Calculated properties

formula  space group  system  theory  remark  result
BiSbS2I2  Pmn2_1, no. 31  -  DFT (LDA)  without LO-TO splitting  ω_max(Γ) 302 1/cm
TiTaSi2  P-6m2, no. 187  -1.2% uniaxial strain along [001]  DFT-PBEsol  -  frequency of the lowest Γ-point optical mode (negative values denote imaginary frequencies) 133.8 1/cm